Calculated properties

LaBiOSe2 (R-3m) by HSE06+D3 -> volume 23.6 Å³/atom
Tl2O2F (C2/m) by HSE -> calculated least direct gap 1.65 eV
rhombohedral perovskite LaCuO3, element: Cu by PBEsol+U+V -> mean U by linear response 9.61 eV, mean V to the ligands by linear response 1.19 eV, d share of the valence-band top by PBEsol+U+V 7 %
Na9Fe3S8 (Cm) by r²SCAN -> magnetic moment 0.00 μB/atom